We ran DFT (PBEsol) on Sb4SeS2Te3 (Cm) and found that its ΔH_mix relative to Sb4Se3Te3 (P-1) and Sb4S3Te3 (P-1) is 0.179 meV per atom.

When Sb4Se2STe3 (C2/m) is calculated with DFT (PBEsol), the ΔH_mix relative to Sb4Se3Te3 (P-1) and Sb4S3Te3 (P-1) is 0.082 meV per atom.